DFT results

## Ag (metallic silver), (111)-oriented film, approximately 9 Å thick
GGA-PBEsol results
work function: 4.67 eV

## Ti2NbCN2 (Immm), (001) surface, 4.6 Å film
GGA-PBE results
work function: 3.06 eV

## orthorhombic HfPtSi (hafnium platinum silicide) (Pnma), (001)-oriented surface, 18.7 Å thin film
vdW-DF2 results
work function: 4.06 eV

## beta-molybdenum monoboride(001) (Cmcm), 4.6 Å thin film
PW91 results
work function: 4.09 eV

## MgCuAl₂ intermetallic, (001)-oriented film, ≈14 Å thick, Al → Ge substitution at the outermost Al sites
GGA-PBE results
work function: 4.52 eV

## orthorhombic FeNiB₂ (iron nickel boride) (Amm2), (010)-oriented surface, 4.3 Å thin film
GGA-PBEsol results
work function: 4.86 eV

## HfTiGe2Si2 (F222), (110) surface, 8.7 Å film
r2SCAN+SOC results
work function: 4.02 eV

## cubic CdO (cadmium monoxide) (Fm-3m), (001)-oriented surface, 4.7 Å thin film
LDA results
remark: doubtful
work function: 5.33 eV

## Ba2N (R-3m), (11-20) surface, 8.1 Å film
r2SCAN+D3(BJ)+SOC results
work function: 1.84 eV

## Ni2GeSi (Pmc21), (010) surface, 11.5 Å film
GGA-PBE results
work function: 4.37 eV

## trigonal VMoN₂ (vanadium molybdenum nitride) (P-3m1), (10-10)-oriented surface, 7.2 Å thin film
GGA-PBEsol results
work function: 4.49 eV

## trigonal NiSi₂ (nickel disilicide) (P-3m1), (0001)-oriented surface, 5.3 Å thin film
revPBE results
work function: 5.09 eV
measured: NiSi2 (Fm-3m): work function = 5.03 eV

## O1-cobalt(IV) oxide (P-3m1), freestanding sheet, 3L
LDA results
work function: 7.94 eV

## NiAl, (11-20) film, about 8 Å thick ({110} on the underlying cubic axes), with In for the outermost Al
rev-vdW-DF2 results
work function: 4.43 eV

## D022 TaGa₃(100), 5.7 Å thin film
GGA-PBEsol results
work function: 4.53 eV

## WN (P63mc), (10-10) surface, 10.1 Å film
GGA-PBE results
work function: 4.84 eV
measured: WN (phase not stated): work function = 5 eV (capacitor top electrode material)